ordered TiTa₀.₅Nb₀.₅Mo₂ in P2₁/m, #11, 2 + 2 superlattice
functional: PBE
average distance from Nb to its 14 nearest neighbors: 2.959 Å
average distance from Ta to its 14 nearest neighbors: 2.958 Å